Simulation summary

crystal	space group	case	functional	remark	result	measured
defect chalcopyrite CdIn2Te4	I-4	P = 2 GPa	DD-r²SCANH	-	calculated VBM–CBM gap 1.89 eV	CdIn2Te4 (I-4) at ambient pressure: band gap = 1.15 eV (293 K, indirect, unpolarized, optical absorption)
Cs2Li4Br5Cl	I-42m	[100]–[001] shear strain: +3.6%	PET-MAD-S 1.6 (machine-learned potential)	-	total energy per atom referenced to zero strain 1.550 meV atom⁻¹; tangential stress 0.474 GPa	-
Hf3Si2 (hafnium silicide)	P4/mbm	+1% biaxial strain parallel to (001), zero out-of-plane strain	PET-OMat-S (machine-learned potential)	without LO-TO splitting	top zone-centre optical mode 386 1/cm	-
HfSnS4	I-4	-	DFT (LDA)	doubtful: it relaxed to a cell whose proportions differ from the given one's by over 8%	hole conductivity effective mass (directional harmonic mean) 0.850 mₑ	-
Ti4AuSnC2 (titanium gold tin carbide)	P-6m2	-	DFT (r2SCAN)	-	density of states within about 0.2 eV of the Fermi energy 0.616 states/eV per atom	-
Sc2MgSi2 (scandium magnesium silicide)	P4/mbm	at the lattice parameters of Sc2AlSi2	DFT (r2SCAN)	-	room-temperature resistivity 25.1 μΩ·cm	-
intermetallic ZrRuNiMg	F-43m	-	MACE-MPA-0 (machine-learned potential)	-	ΔHf -0.35 eV/atom	-
HfSnPtS6 (hafnium tin platinum sulfide)	P3m1	-	DFT (LDA)	-	calculated VBM–CBM gap 0.63 eV	-
Si7C	I-42m	-	hybrid DFT (HSE06)	-	cell volume per atom 17.0 Å^3/atom	-
SrPt4O8	R-3m	on the lattice of SrNi4O8	MACE-MPA-0 (machine-learned potential)	without LO-TO splitting	top zone-centre optical mode 574 1/cm	-
NaNbS3	R-3	-	DFT-PBEsol	doubtful	me* 0.76 mₑ	-
Cs5CuSb2 (cesium copper antimonide)	R-3m	-	DFT (r2SCAN)	-	hole conductivity effective mass (directional harmonic mean) 0.936 mₑ	-
intermetallic ScNi5	F-43m	+1.6% biaxial strain parallel to (111), zero out-of-plane strain	DFT-PBEsol	without LO-TO splitting	top zone-centre optical mode 388 1/cm	-
Ba2Cd6BiSb	Amm2	-	vdW-DF2	-	cell volume per atom 34.5 Å^3/atom	-
orthorhombic FeS2	-	P = 4 GPa	B1WC	-	calculated VBM–CBM gap 2.24 eV	-
CoSnCl6 (cobalt tin chloride)	R-3	-	SCAN+rVV10	-	hole conductivity effective mass (directional harmonic mean) 3.307 mₑ; highest spin moment of any atom 2.586 Bohr magnetons	-